Simulation summary

Calculations on the reaction SiPh(OMe)3 → SiPh(OMe)2* + OMe* (SiPh(OMe)3 = trimethoxy(phenyl)silane) on clean Mo(110) (in-plane cell area 1.12 nm²) with RPBE//r²SCAN+rVV10 (remark: not checked against measurements) yield an energy of the adsorbed products relative to the separated reactants, with surface annealing of -1.62 eV. Calculations on the reaction thiophene → C4H3S* + H* (by C-H scission) on clean Ru(0001) (in-plane cell area 1.01 nm²) with RPBE//r²SCAN+rVV10 (remark: not checked against measurements) yield an energy change of reaction from isolated reactants to adsorbed products of -0.70 eV.